1. monoclinic HfO2 (space group P21/c), Ca on Hf's site, charge -1, spin 1/2, about C1 symmetry, nucleus: Ca with 7 O at 2.20 to 2.41 Å, part of the defect, 2.28 Å from the atom with the most spin: HSE06 (remark: this charge is never the stable one) CQ(⁴³Ca) -1.74 MHz, η_EFG 0.49, atomic spin population (Voronoi partitioning) -0.002 electrons, s contribution to the site's PAW-sphere spin magnetisation -0.001 electrons, d-projected spin magnetization within the atom's PAW sphere -0.002 electrons
2. alpha-aluminum(III) oxide, Ca_Al defect, charge +2, spin 3/2, about C3 symmetry, nucleus: Ca with 6 O at 2.16 to 2.27 Å, part of the defect, 4.12 Å from the atom with the most spin: PBEsol on HSE06 geometries (remark: the ground state is unsure) CQ(⁴³Ca) -1.75 MHz, atomic spin population (Voronoi partitioning) 0.041 electrons